Within MACE-MPA-0 (machine-learned potential), LaNi2Zn in P63/mmc (+3% biaxial strain in the (10-10) plane) is found to have an E_strain of 11.16 meV per atom and a mean in-plane stress σ∥ (positive = tensile) of 3.400 GPa.

ordered Ge₀.₁₂₅Si₀.₈₇₅ in Amm2, orthorhombic (-0.5% axial strain in the [001] direction) was studied in CHGNet 0.3.0 (machine-learned potential), where its E_strain equals 0.115 meV per atom and its σ (uniaxial, tension positive) equals -0.332 GPa.